First-principles data

compound; space group; functional; result; expt.
AuLaAs2; P2_1/m, #11; r²SCAN; "shear modulus 41 GPa; Young's modulus 105 GPa"; -
Be2SiO4 (beryllium orthosilicate); I-42d, #122; r²SCAN; "density 3.22 g/cm³; energy above competing phases 75 meV/atom; cohesive energy 6.31 eV/atom"; Be2SiO4 (phenakite, R-3): density 2.99 g/cm³ (mineral specific gravity)